At the rev-vdW-DF2 level, PF₃/CoSi(100) with mixed Co/Si termination (remark: this method missed its lab check on binding energies) shows a harmonic free energy of adsorption at 10 Pa (200 °C) of -0.57 eV, a harmonic free energy of adsorption at 10 Pa (300 °C) of -0.32 eV and a harmonic free energy of adsorption at 10 Pa (400 °C) of -0.08 eV.
At the optB88-vdW//rev-vdW-DF2 level, CH₃NH₂/HfN(100) with mixed Hf/N termination (remark: the same calculation in rev-vdW-DF2 missed its lab check on binding energies; the program warned about an electronic state) shows a harmonic free energy of adsorption at 10 Pa (200 °C) of -0.04 eV, a harmonic free energy of adsorption at 10 Pa (300 °C) of 0.20 eV and a harmonic free energy of adsorption at 10 Pa (400 °C) of 0.43 eV.
According to optB88-vdW//rev-vdW-DF2, CH₃Br/Al₃Sc(111) with mixed Al/Sc termination (remark: the same calculation in rev-vdW-DF2 missed its lab check on binding energies) has a harmonic free energy of adsorption at 10 Pa (200 °C) of 0.39 eV, a harmonic free energy of adsorption at 10 Pa (300 °C) of 0.60 eV and a harmonic free energy of adsorption at 10 Pa (400 °C) of 0.81 eV.
At the optB88-vdW//rev-vdW-DF2 level, HF adsorbed on the Rh (211) facet (remark: the same calculation in rev-vdW-DF2 missed its lab check on binding energies) shows a harmonic free energy of adsorption at 10 Pa (200 °C) of 0.59 eV, a harmonic free energy of adsorption at 10 Pa (300 °C) of 0.79 eV and a harmonic free energy of adsorption at 10 Pa (400 °C) of 0.98 eV.
According to rev-vdW-DF2, IrF4 adsorbed on Ir(111) (remark: this method missed its lab check on binding energies) has a harmonic free energy of adsorption at 10 Pa (200 °C) of -1.37 eV, a harmonic free energy of adsorption at 10 Pa (300 °C) of -1.10 eV and a harmonic free energy of adsorption at 10 Pa (400 °C) of -0.84 eV.
According to optB88-vdW//rev-vdW-DF2, MoO₂F₂ adsorbed on the Mo (321) facet (remark: the same calculation in rev-vdW-DF2 missed its lab check on binding energies; some starts fell apart, so it may be short-lived) has a harmonic free energy of adsorption at 10 Pa (200 °C) of -3.74 eV, a harmonic free energy of adsorption at 10 Pa (300 °C) of -3.44 eV and a harmonic free energy of adsorption at 10 Pa (400 °C) of -3.16 eV.
According to rev-vdW-DF2, cyclo[CH₂CH₂CH₂CH₂CH₂] on Al-terminated θ-CuAl₂(001) (remark: this method missed its lab check on binding energies) has a harmonic free energy of adsorption at 10 Pa (200 °C) of 0.71 eV, a harmonic free energy of adsorption at 10 Pa (300 °C) of 0.94 eV and a harmonic free energy of adsorption at 10 Pa (400 °C) of 1.16 eV.
At the r2SCAN+rVV10//rev-vdW-DF2 level, CO2 adsorbed on Al/Co-terminated CoAl(110) (remark: the same calculation in rev-vdW-DF2 missed its lab check on binding energies; the slab's lower magnetic state isn't used) shows a harmonic free energy of adsorption at 10 Pa (200 °C) of 0.15 eV, a harmonic free energy of adsorption at 10 Pa (300 °C) of 0.40 eV and a harmonic free energy of adsorption at 10 Pa (400 °C) of 0.65 eV.
At the rev-vdW-DF2 level, WF₃(ads) on Si-terminated WSi₂(112), tetragonal phase (remark: this method missed its lab check on binding energies; some starts fell apart, so it may be short-lived) shows a harmonic free energy of adsorption at 10 Pa (200 °C) of -2.58 eV, a harmonic free energy of adsorption at 10 Pa (300 °C) of -2.28 eV and a harmonic free energy of adsorption at 10 Pa (400 °C) of -2.00 eV.
At the rev-vdW-DF2 level, Ru(Me-amd)2(CO)2 adsorbed on Ru(0001) (Me-amd: N,N'-dimethylacetamidinate) (remark: this method missed its lab check on binding energies) shows a harmonic free energy of adsorption at 10 Pa (200 °C) of -1.74 eV, a harmonic free energy of adsorption at 10 Pa (300 °C) of -1.34 eV and a harmonic free energy of adsorption at 10 Pa (400 °C) of -0.94 eV.
At the r2SCAN+rVV10//rev-vdW-DF2 level, a cyclo[CH(SiH₃)CHCHCHCH] ring adsorbed on the Si-terminated TiSi₂(111) surface (C54 structure) (remark: the same calculation in rev-vdW-DF2 missed its lab check on binding energies; some starts fell apart, so it may be short-lived) shows a harmonic free energy of adsorption at 10 Pa (200 °C) of 0.60 eV, a harmonic free energy of adsorption at 10 Pa (300 °C) of 0.86 eV and a harmonic free energy of adsorption at 10 Pa (400 °C) of 1.11 eV.
At the rev-vdW-DF2 level, AlClI₂/RhAl(110) with mixed Al/Rh termination (remark: this method missed its lab check on binding energies; a pose with a barely broken bond is lower; some starts fell apart, so it may be short-lived) shows a harmonic free energy of adsorption at 10 Pa (200 °C) of -1.23 eV, a harmonic free energy of adsorption at 10 Pa (300 °C) of -0.96 eV and a harmonic free energy of adsorption at 10 Pa (400 °C) of -0.70 eV.